DFT results

| Crystal | Symmetry | System | Method | Remark | Result | experiment |
|---|---|---|---|---|---|---|
| trigonal TaSi<sub>4</sub>C<sub>5</sub> | #156 | point defect V<sub>Si</sub><sup>0</sup> (site 2 of 4), cell size N<sub>atoms</sub> = 40 | GFN1-xTB (tight binding) | - | near-Fermi-level density of states (DOS, window half-width ≈ 0.4 eV) 0.319 states/eV per atom | - |
| trigonal W<sub>2</sub>MoCrN<sub>4</sub> | #164 | - | r²SCAN+rVV10 | doubtful | near-Fermi-level density of states (DOS, window half-width ≈ 0.4 eV) 0.462 states/eV per atom | - |
| hexagonal NbMoTe<sub>4</sub> | #187 | point defect V<sub>Nb</sub><sup>0</sup>, cell size N<sub>atoms</sub> = 24 | DFT (r2SCAN) | - | near-Fermi-level density of states (DOS, window half-width ≈ 0.4 eV) 0.340 states/eV per atom | - |
| AuGaO2 | P63/mmc | Zn substituting for Ga, 25% Zn | PW91 | - | near-Fermi-level density of states (DOS, window half-width ≈ 0.4 eV) 0.255 states/eV per atom | - |
| trigonal NiCuAl | #156 | point defect Pt<sub>Ni</sub>, 1/9 substitution | r²SCAN+rVV10 | - | near-Fermi-level density of states (DOS, window half-width ≈ 0.4 eV) 0.557 states/eV per atom | - |
| tetragonal Ti<sub>5</sub>NbRu<sub>6</sub> | #139 | - | DFT (PBEsol) | doubtful | near-Fermi-level density of states (DOS, window half-width ≈ 0.4 eV) 0.533 states/eV per atom | - |
| hexagonal W<sub>2</sub>Ni<sub>3</sub>Si | #194 | - | DFT (r2SCAN) | - | near-Fermi-level density of states (DOS, window half-width ≈ 0.4 eV) 0.879 states/eV per atom | - |
| Cu2Sb-type MnAlGe | P4/nmm | neutral Al vacancy, 24-atom cell | DFT (PBEsol) | - | near-Fermi-level density of states (DOS, window half-width ≈ 0.4 eV) 0.461 states/eV per atom; spin polarisation in the vicinity of the Fermi level -17.19 %; total spin moment per cell 14.78 μ_B; highest spin magnetic moment among all atomic sites 1.911 μ_B | - |
| orthorhombic NiFe | #69 | - | DFT (PBEsol) | - | near-Fermi-level density of states (DOS, window half-width ≈ 0.4 eV) 1.002 states/eV per atom; spin polarisation in the vicinity of the Fermi level -31.68 %; highest spin magnetic moment among all atomic sites 2.587 μ_B | Fe0.5Ni0.5 (alloy, Fm-3m): ordered moment = 2.54 μB (single crystal, for Fe, 300 K, disordered, neutron scattering) |
| AgCuIn4 | I422 | neutral In-on-Cu antisite, 24-atom cell | DFT-LDA | doubtful | near-Fermi-level density of states (DOS, window half-width ≈ 0.4 eV) 0.388 states/eV per atom | - |
| WReO6 | P4/mmm | Cl substituting for O (next to 2 W), 16.7% Cl | DFT (PBEsol) | - | near-Fermi-level density of states (DOS, window half-width ≈ 0.4 eV) 0.407 states/eV per atom | - |
| tetragonal W<sub>2</sub>Pt<sub>3</sub>Au<sub>3</sub> | #99 | - | DFT (PBE) | - | near-Fermi-level density of states (DOS, window half-width ≈ 0.4 eV) 1.411 states/eV per atom | - |